First-principles data

Compound & Space group & Method & Calculated onset energy in excess of the band gap E$_{g}$ [eV] & E$_{onset}$ (direct absorption, α = 10/μm) [eV] & 589 nm absorption coefficient due to k-conserving transitions [per μm] & Theoretical maximum power conversion efficiency of a 0.5 μm thick solar cell from direct absorption [%] \\
\hline
Pb$_{2}$O$_{3}$ & Cmcm & r2SCAN+rVV10 shifted to the HSE06 gap & 0.44 & 2.62 & 0.16 & 14.3 \\
PtGeAs & Pbca & r2SCAN shifted to the HSE06 gap & 0.50 & 1.08 & 51 & 6.6 \\